DFT results

| Formula | Symmetry | System | Functional | Remark | Result |
|---|---|---|---|---|---|
| antimony substituted for silicon at the (110) twin boundary in MnP-structured NiSi | - | solute coverage of one atom per 0.68 nm² | PBEsol | not checked against measurements; the fracture surfaces are metastable | Rice-Wang change in cleavage work per impurity atom (negative when embrittling), impurity at its minimum-energy site on either cleaved surface -2.01 eV |
| gas-phase dissociative electron attachment e⁻ + CF3C≡CH → CF3CC⁻ + H | - | parent molecule: 3,3,3-trifluoropropyne | ωB97M-V//ωB97X-D3(BJ) | not checked against measurements | 0 K thermochemical threshold energy 1.70 eV |
| pseudomorphic Al0.5Ga0.5N/GaN(0001) heterostructure | - | interface 1, GaN with Ga polarity, (0001) plane, adjoining Al0.5Ga0.5N | HISS | the alloy is an ordered stand-in; the same calculation in HSE06 missed its lab check | valence band offset (VBM of GaN less that of Al0.5Ga0.5N) 0.40 eV |
| β-phase Si3N4(0001) with mixed surface termination, 6.0 NH2 plus 6.0 NH per nm² | - | etch step (*N)SiF3 + H2O(g) + H2O(g) → *NH + H2O(g) + SiF3(OH)(g) (H2O breaking the last Si-N back bond, with a second H2O as the proton's relay; once the site has reacted with 2 HF; the site also has a dative bond), lateral cell area of 1.50 nm² | r2SCAN+rVV10 | other bonds change too; the reference surface relaxed to a lower form | zero-point vibrational energy correction to the barrier from the adsorbed state -0.11 eV; zero-point vibrational energy correction to the TS energy, with separated reactants as the zero of energy 0.09 eV; ΔE_ZPE for the reaction, from isolated reactants to isolated products 0.06 eV |
| H adsorbed on clean Ir(111), coverage 15.7 nm⁻² | - | reaction 1/2 H2(g) → H(surface), lateral cell area of 0.76 nm² | r2SCAN+rVV10 | this method missed its lab check | ΔEr averaged over coverage from 0 to this value -0.45 eV; mean energy change of the reaction on going from 11.8 nm⁻² to this coverage -0.27 eV |
| SiOCH, modeled as methylated amorphous SiO2 with 2.8 Si-CH3 and 1.4 OH per nm² | - | bis(tert-butylimido)bis(dimethylamido)molybdenum adsorbed, lateral cell area: 1.45 nm² | r2SCAN+rVV10 | one patch of a glass that a learned potential made; the slab may have a lower form | closest N···H contact, N of the molecule to H of the surface 1.71 Å; sum of the Bader net atomic charges over the adsorbed molecule 0.08 e |
| Pt(MeCp)Me3 adsorbed on amorphous InGaZnO4 with 6.9 OH per nm² | - | coverage 0.86 per nm², intact | HSE06-D3//r2SCAN+rVV10 | not checked against measurements; one small patch, and a learned potential made the glass; the surface is metastable, as it has a lower form | E_ads (negative for stable adsorption) -1.06 eV |
| one Ga atom on suspended single-layer 1H-MoS2 containing one Mo vacancy | - | adsorption site, 80-atom periodic sheet | r2SCAN+rVV10 | - | highest occupied molecular orbital (HOMO) energy with respect to the vacuum on the atom's side of the sheet -5.97 eV; E_LUMO vs. vacuum level on the side with the atom -5.35 eV |
| C | Fd-3m | Hf on C's site | r2SCAN with HSE06 band edges | not converged with the cell's size; spin-orbit coupling matters here, and is left out; less sure for a partly filled d or f shell; the host's gap may be too narrow | (0/−1) CTL above the VBM 4.93 eV; (0/−1) CTL below the CBM 0.37 eV |
| 3C-SiC | F-43m | V on C's site, charge +3, V relaxed off the site, like an interstitial beside a vacancy, no free-carrier scattering, 1e20 defects/cm³ | HSE06 (partly with r2SCAN force constants) + T-matrix and Boltzmann transport | the same calculation in r2SCAN missed its lab check on dopants that give free carriers; the defect's scattering is probably a little low; may not be converged in the phonon mesh | relative reduction in κph (300 K) 67 %; additional thermal resistivity at 300 K 3.8 m K/kW |
| gas-phase reaction SnMe3(NH2) → SnMe3 + NH2 | - | - | a collision-limit estimate on PBE0-D3(BJ) | not checked against measurements | upper-limit estimate of log10(k∞ / s⁻¹) at T = 200 °C -16.7; upper-limit estimate of log10(k∞ / s⁻¹) at T = 300 °C -10.7; upper-limit estimate of log10(k∞ / s⁻¹) at T = 400 °C -6.5 |
| CHCCHCHC(ads) → CCHCHC(ads) + CH(ads) on W(110) | - | - | RPBE//rev-vdW-DF2 | - | ETS − EIS, with the adsorbed reactant as initial state 0.95 eV |